We ran HSE06 on Zn substituting for Au in NbAu2 [P6/mmm] (1 in 18) and found that its substitution energy is -0.1 eV.
When Hg at the Al position (4-fold site) in Ba3Sr2Al5Sn [No. 187] (1 in 20) is calculated with SG4, the density of states within about 0.4 eV of the Fermi level is 0.492 states/eV per atom.
We ran rev-vdW-DF2 on the (100) surface of BaMg2AgSi [I4mm] (6.8 Å film) and found that its work function is 3.6 eV.
When Ag3Cu2Al5 [Cm] is calculated with r²SCAN+SOC, the density of states within about 0.4 eV of the Fermi level is 0.248 states/eV per atom.